| formula | system | method | remark | standard free energy change ΔG° at 25 °C [kJ/mol] |
|---|---|---|---|---|
| the aqueous conversion of [Te(C6H5O7)(OH)4]⁻ (octahedral, singlet, ligand bound by 1 alcohol O and 1 carboxyl O, protonated at carboxyl O) to [TeO(C6H6O7)(OH)3]⁻ (octahedral, singlet, ligand bound by 1 alcohol O and 1 carboxyl O, protonated at carboxyl O ×2) | balanced by liquid water; ligand, in any protonation state: citrate | PBE0-D3(BJ)/SMD//B3LYP-D4 with no outer waters | not checked against measurements | 3.6 |
| formation of trigonal bipyramidal [ZrF(OH)3(H2O)] (singlet) from distorted octahedral [ZrF(OH)3(H2O)2] (singlet) in water | balanced by liquid water | r²SCAN-D4/SMD//B3LYP-D4 with no outer waters | not checked against measurements | 16.3 |
| aqueous conversion of [Ti(C5H8NO2)(OH)3(H2O)] (distorted octahedral, singlet, ligand bound by 1 amine N and 1 carboxyl O) to [Ti(C5H9NO2)(OH)4] (trigonal bipyramidal, singlet, ligand bound by 1 carboxyl O, protonated at amine N) | balanced by liquid water; ligand, in any protonation state: L-prolinate | r²SCAN-D4/SMD//B3LYP-D4 with no outer waters | not checked against measurements | 14.2 |
| aqueous conversion of [Fe(C2H3O3)(H2O)4]²⁺ (octahedral, sextet, ligand bound by 1 alcohol O and 1 carboxyl O, protonated at carboxyl O) to [Fe(C2H3O3)(H2O)5]²⁺ (octahedral, sextet, ligand bound by 1 alcohol O, protonated at carboxyl O) | balanced by liquid water; ligand, in any protonation state: glycolate | PBE0-D3(BJ)/SMD//B3LYP-D4 with no outer waters | not checked against measurements | 10.1 |
| aqueous conversion of [Co(C4H13N3)(H2O)3]²⁺ (octahedral, quartet, ligand bound by 3 amine N) to [Co(C4H13N3)(H2O)2]²⁺ (trigonal bipyramidal, quartet, ligand bound by 3 amine N) | balanced by liquid water; ligand, in any protonation state: diethylenetriamine | PBE0-D3(BJ)/SMD//B3LYP-D4 with no outer waters | not checked against measurements | -0.5 |
| aqueous conversion of [Ga(C3H7NO2)(OH)(H2O)4]²⁺ (octahedral, singlet, ligand bound by 1 carboxyl O, protonated at amine N) to [Ga(C3H6NO2)(H2O)4]²⁺ (octahedral, singlet, ligand bound by 1 amine N and 1 carboxyl O) | balanced by liquid water; ligand, in any protonation state: β-alaninate | PBE0-D3(BJ)/SMD//B3LYP-D4 with no outer waters | not checked against measurements | 5.5 |
| the aqueous conversion of [Zr(H3SiO4)(OH)(H2O)6]²⁺ (dodecahedral, singlet, ligand bound by 1 O, protonated at O ×3) to [Zr(H3SiO4)(OH)(H2O)4]²⁺ (octahedral, singlet, ligand bound by 1 O, protonated at O ×3) | balanced by liquid water; ligand, in any protonation state: silicate | LC-ωPBE-D3(BJ)/SMD//B3LYP-D4 with no outer waters | not checked against measurements | -18.2 |
| aqueous conversion of [Bi(H2PO4)(H2O)7]²⁺ (dodecahedral, singlet, ligand bound by 1 phosphoryl O, protonated at phosphoryl O ×2) to [Bi(H2PO4)(H2O)6]²⁺ (pentagonal bipyramidal, singlet, ligand bound by 1 phosphoryl O, protonated at phosphoryl O ×2) | balanced by liquid water; ligand, in any protonation state: phosphate | ωB97M-V/SMD//B3LYP-D4 with 12 explicit outer waters and a learned potential's vibrations | not checked against measurements; unsure by about 10 kJ/mol | 10.0 |